r2SCAN+rVV10 run on polar tetragonal (P4mm) PbZr0.5Ti0.5O3(001) slab between the (001) faces of two short-circuited aluminum electrodes, 17 cation planes thick, ending in PbO, ordered alloy, fcc Al strained to fit the film, abrupt single-domain model (remark: the same calculation in HSE06 missed its lab check; an electrode reconstructed) finished: electron injection barrier at the electrode from which the polarization points away = 1.16 eV, electron barrier Φe at the interface with positive bound polarization charge = 0.45 eV, hole barrier height for polarization directed away from the interface = 1.65 eV, hole barrier Φh at the interface with positive bound polarization charge = 2.36 eV
r2SCAN+rVV10 run on a shorted capacitor of tetragonal (P4mm) PbTiO3 (001) between Ir-ended IrAl(001) electrodes, 16 cation planes thick, ending in TiO2 below and PbO above, CsCl-type IrAl strained to fit the film, abrupt single-domain model, polarized away from the top interface (remark: the same calculation in HSE06 missed its lab check; the electrode is strained by up to 8.3%; carriers spilled into the film in r2SCAN+rVV10, so barriers and fields reflect a pinned band edge, not the interface) finished: electron injection barrier at the electrode from which the polarization points away = 0.64 eV, electron barrier Φe at the interface with positive bound polarization charge = -0.23 eV, hole barrier height for polarization directed away from the interface = 1.37 eV, hole barrier Φh at the interface with positive bound polarization charge = 2.24 eV
r2SCAN+rVV10 run on ferroelectric Pca2_1 Hf0.5Zr0.5O2(001) film sandwiched between Cu(111) electrodes under short-circuit conditions, single-domain ordered-alloy film of 8 cation layers, abrupt interfaces, fcc-Cu coherently strained to the film, cubic fluorite as the polarization reference (remark: the same calculation in HSE06 missed its lab check) finished: electron injection barrier at the electrode from which the polarization points away = 2.03 eV, electron barrier Φe at the interface with positive bound polarization charge = 2.50 eV, hole barrier height for polarization directed away from the interface = 2.59 eV, hole barrier Φh at the interface with positive bound polarization charge = 2.13 eV
PBEsol on r2SCAN+rVV10 geometries run on a shorted capacitor of polar (Pca21) HfO2 (001) between Re(0001) electrodes, 8 cation planes thick, hcp Re strained to fit the film, abrupt single-domain model, polarization counted from cubic fluorite (remark: the same calculation in HSE06 missed its lab check; the electrode is strained by up to 5.3%) finished: electron injection barrier at the electrode from which the polarization points away = 1.35 eV, electron barrier Φe at the interface with positive bound polarization charge = 2.33 eV, hole barrier height for polarization directed away from the interface = 3.11 eV, hole barrier Φh at the interface with positive bound polarization charge = 2.13 eV
PBEsol on r2SCAN+rVV10 geometries run on wurtzite-structured Ga0.67Sc0.33N(0001) thin film with titanium (0001) top and bottom electrodes shorted together, 8 cation monolayers, zigzag-chain minority-cation order, hcp Ti epitaxially strained to the film, single-domain state (remark: the same calculation in HSE06 missed its lab check; an electrode reconstructed; an interface reacted) finished: electron injection barrier at the electrode from which the polarization points away = 0.81 eV, electron barrier Φe at the interface with positive bound polarization charge = 1.35 eV, hole barrier height for polarization directed away from the interface = 2.24 eV, hole barrier Φh at the interface with positive bound polarization charge = 1.69 eV
PBEsol in Quantum ESPRESSO on r2SCAN+rVV10 geometries run on a shorted capacitor of wurtzite AlN (0001) between Hf(0001) electrodes, 8 cation planes thick, hcp Hf strained to fit the film, single domain (remark: the same calculation in HSE06 missed its lab check; an interface reacted) finished: electron injection barrier at the electrode from which the polarization points away = 1.93 eV, electron barrier Φe at the interface with positive bound polarization charge = 2.33 eV, hole barrier height for polarization directed away from the interface = 2.29 eV, hole barrier Φh at the interface with positive bound polarization charge = 1.89 eV
LDA on r2SCAN+rVV10 geometries run on FE Hf0.5Zr0.5O2(001) (Pca2_1) between Si-terminated WSi2(001) plates with no voltage across them, 8 cation planes thick, ordered alloy, tetragonal WSi2 strained to fit the film, abrupt single-domain model, polarization counted from cubic fluorite (remark: the same calculation in HSE06 missed its lab check) finished: electron injection barrier at the electrode from which the polarization points away = 1.22 eV, electron barrier Φe at the interface with positive bound polarization charge = 1.76 eV, hole barrier height for polarization directed away from the interface = 2.79 eV, hole barrier Φh at the interface with positive bound polarization charge = 2.25 eV
r2SCAN+rVV10 run on hexagonal wurtzite Al0.75Y0.25N(0001) slab between the Nb-terminated (111) surfaces of two NbN electrodes shorted together, 8 cation layers thick, ordered alloy with minority cations in zigzag chains, rock-salt NbN strained to match the film, abrupt interfaces, single domain (remark: the same calculation in HSE06 missed its lab check; the electrode is strained by up to 7.4%; an electrode reconstructed) finished: electron injection barrier at the electrode from which the polarization points away = 0.89 eV, electron barrier Φe at the interface with positive bound polarization charge = 1.19 eV, hole barrier height for polarization directed away from the interface = 2.40 eV, hole barrier Φh at the interface with positive bound polarization charge = 2.10 eV